compound  space group  case  lab value  method  λep
rock-salt NbC  -  -  electron–phonon coupling constant 0.7 (NaCl type, by McMillan's formula, derived from measured Tc and Debye temperature)  linear response in PBEsol  0.79
MgPd5  R32  -  -  linear response in r2SCAN  0.35
AgCu₇  Pmmm, No. 47  -  -  linear response in r2SCAN  0.13
Ga₁₂PdDy₄  Im-3m, No. 229  -  -  linear response in r2SCAN  0.29
Sc₂SbO  Pmmn, No. 59  -  -  linear response in r2SCAN  0.378
Mo₃Ti₂  I4/mmm, No. 139  spin-orbit: if heavy  -  linear response in r2SCAN  1.07
Mo₂PrSi₂C  P4/mmm, No. 123  -  -  linear response in PBEsol  0.63
Sn₄In₂NiY₂  Cmmm, No. 65  -  -  linear response in r2SCAN  0.40